DFT results

At the HSE06 hybrid DFT level, trigonal Ag₂Se₂Sr (P3̄m1) shows an atomic volume of 25.0 Å³/atom.
According to WC, monoclinic CdPbSe₄Sn₂ (P2/m) has an atomic volume of 25.9 Å³/atom.
At the SevenNet-l3i5 (machine-learned potential) level, monoclinic Cd₂OS (Cm) shows an atomic volume of 21.1 Å³/atom.
According to DFT (PBEsol), CsSr2F5 (I4/mmm) has an atomic volume of 19.8 Å³/atom.
According to vdW-DF, tetragonal Ag₂CuMg₃ (P4/mmm) has an atomic volume of 18.3 Å³/atom.
At the r2SCAN meta-GGA level, tetragonal AlV₃W₂ (P4/mmm) shows an atomic volume of 14.4 Å³/atom.
At the PET-OMat-S (machine-learned potential) level, monoclinic S₂Sr (C2/c) shows an atomic volume of 26.2 Å³/atom.
At the DFT (PBEsol) level, monoclinic Cd₂STe₃Zn₂ (Pm) (remark: doubtful: two programs disagree under PBEsol) shows an atomic volume of 28.5 Å³/atom.